Simulation summary

When LuRu (Pm3̄m) is calculated with DFT (r2SCAN), the crystallographic density D_x is 12.61 g/cm3, the E_coh is 5.76 eV per atom and the electronic DOS g(E_F) is 0.79 per eV per atom. We ran r2SCAN+rVV10 on scheelite-type CaSeO₄ and found that its crystallographic density D_x is 4.15 g/cm3, its energy above the convex hull of competing phases is -124 meV per atom and its E_coh is 4.60 eV per atom. Measurements on it find a density of 3.93 g/cm³ (tetragonal). When Li2FeIO6 (R-3) is calculated with r2SCAN+U, the crystallographic density D_x is 4.86 g/cm3 and the energy above the convex hull of competing phases is 7 meV per atom. We ran DFT (r2SCAN) on LuRh₃O₆ (C2/m) and found that its crystallographic density D_x is 7.96 g/cm3, its energy above the convex hull of competing phases is 72 meV per atom and its E_coh is 5.35 eV per atom. We ran DFT (PBEsol) on Cu₃Te₂S (Amm2) and found that its crystallographic density D_x is 6.35 g/cm3 and its electronic DOS g(E_F) is 0.31 per eV per atom. When MgBr2 (P-3m1) is calculated with r2SCAN+rVV10, the crystallographic density D_x is 3.85 g/cm3, the energy above the convex hull of competing phases is -929 meV per atom and the E_coh is 3.30 eV per atom. Experimentally, it has a density of 3.72 g/cm³ (trigonal) and a cohesive energy of 3.12 eV per atom (heats of formation). When Cs₂AuP (Cmcm) is calculated with r2SCAN+rVV10, the crystallographic density D_x is 6.08 g/cm3, the energy above the convex hull of competing phases is -47 meV per atom and the E_coh is 2.82 eV per atom. We ran DFT (r2SCAN) on inverse spinel MgIn₂O₄ (Imma) and found that its crystallographic density D_x is 6.02 g/cm3, its energy above the convex hull of competing phases is 33 meV per atom and its E_coh is 4.69 eV per atom. When YNi₂ScO₆ (R3) is calculated with DFT (r2SCAN), the crystallographic density D_x is 5.53 g/cm3, the energy above the convex hull of competing phases is 69 meV per atom and the E_coh is 5.87 eV per atom. We ran r2SCAN+rVV10 on AgTmTe₂ (P3m1) and found that its crystallographic density D_x is 7.18 g/cm3 and its energy above the convex hull of competing phases is 37 meV per atom. When it is measured, the density is 7.93 g/cm³ (trigonal, CuScS2 type, X-ray). We ran r2SCAN+rVV10 on PbSn₂As₃ (C2/m) and found that its crystallographic density D_x is 6.49 g/cm3, its E_coh is 3.24 eV per atom and its electronic DOS g(E_F) is 0.021 per eV per atom. When LuMg₂B₆ (P6/mmm) is calculated with DFT (r2SCAN), the crystallographic density D_x is 5.27 g/cm3, the energy above the convex hull of competing phases is 13 meV per atom, the E_coh is 5.37 eV per atom and the electronic DOS g(E_F) is 0.18 per eV per atom. We ran DFT (r2SCAN) on KCeNi₂As₂ (P3̄m1) and found that its crystallographic density D_x is 5.79 g/cm3, its energy above the convex hull of competing phases is 39 meV per atom, its E_coh is 4.08 eV per atom and its electronic DOS g(E_F) is 0.45 per eV per atom. When Ac₃AlN (P4/mbm) is calculated with DFT (r2SCAN), the crystallographic density D_x is 7.97 g/cm3, the E_coh is 4.48 eV per atom and the electronic DOS g(E_F) is 0.452 per eV per atom. We ran DFT (r2SCAN) on SrTa₂N₄ (P2/m) and found that its crystallographic density D_x is 8.24 g/cm3, its energy above the convex hull of competing phases is 56 meV per atom and its E_coh is 6.52 eV per atom. We ran r2SCAN+rVV10 on Zn2P2O7 (C2/c) and found that its crystallographic density D_x is 4.25 g/cm3, its energy above the convex hull of competing phases is -20 meV per atom and its E_coh is 4.99 eV per atom. In experiments on it, the density is 4.1 g/cm³ (α, directly measured density). We ran DFT (r2SCAN) on arsenopyrite-type RuSbTe (P2₁/c) and found that its crystallographic density D_x is 8.64 g/cm3 and its E_coh is 4.08 eV per atom. In experiments on it, the density is 8.87 g/cm³ (arsenopyrite type, 298 K, X-ray density). We ran DFT (r2SCAN) on Ga3AsP2 (P3m1) and found that its crystallographic density D_x is 4.55 g/cm3, its energy above the convex hull of competing phases is 9 meV per atom and its E_coh is 3.52 eV per atom. When Li₂AgAs (Cmcm) is calculated with r2SCAN+rVV10, the crystallographic density D_x is 4.68 g/cm3, the energy above the convex hull of competing phases is 48 meV per atom and the E_coh is 2.87 eV per atom. When Hf2BiS (P-6m2) is calculated with DFT (r2SCAN), the crystallographic density D_x is 12.10 g/cm3, the E_coh is 5.24 eV per atom and the electronic DOS g(E_F) is 0.455 per eV per atom. When CaYGa₂Si₂ (P6̄m2) is calculated with DFT (r2SCAN), the crystallographic density D_x is 4.37 g/cm3, the energy above the convex hull of competing phases is 34 meV per atom, the E_coh is 4.14 eV per atom and the electronic DOS g(E_F) is 0.28 per eV per atom. We ran r2SCAN+rVV10 on CsBaAs (P6₃/mmc) and found that its crystallographic density D_x is 5.35 g/cm3 and its E_coh is 3.01 eV per atom. When ordered IrGe₀.₅Si₀.₅ (P2₁/m) is calculated with DFT (PBEsol), the crystallographic density D_x is 13.66 g/cm3 and the electronic DOS g(E_F) is 0.53 per eV per atom. When Ag₂TeO₃ (P2₁/c) is calculated with r2SCAN+rVV10, the crystallographic density D_x is 7.37 g/cm3, the energy above the convex hull of competing phases is 41 meV per atom and the E_coh is 3.57 eV per atom.